## Na2Au2PbGe (Cm, no. 8), (010) facet, slab thickness = 4.6 Å
DFT (PBE) results
surface energy: 0.4 J/m²

## Au (I4/mmm, no. 139), (100) facet, slab thickness = 15.2 Å
EAM (force field) results
surface energy: 1.5 J/m²
experimental value: Au (Fm-3m): mean surface energy 1.41 J/m² (near melting point)

## Ti5CN4 (Immm, no. 71), (010) facet, slab thickness = 8.5 Å
DFT (PBE) results
surface energy: 1.3 J/m²

## ordered AlP0.75As0.25 (R3m, no. 160), (11-20) facet, slab thickness = 3.9 Å
PBE+D3 results
remark: doubtful: it includes the strain energy of another functional's geometry
surface energy: 0.9 J/m²